{"formula": "bare Co(0001) surface", "case": "surface Co atom (bonded to 9 Co, and to Ge of the adsorbate; level with the adsorbate-free surface's top heavy atom) beside the adsorbed product of the step GeH4 → GeH3* + H*, coverage 1.19 per nm²", "xc": "PBEsol ΔSCF on r²SCAN+rVV10 geometries", "remark": "its lab check passed, but had no case like this; its calibration, in a metal, may not carry over; the product may have lower forms; about the mean of a spin-split line", "Co 2p3/2 binding energy (referenced to the Fermi level, calibrated to one measured line) [eV]": 778.18}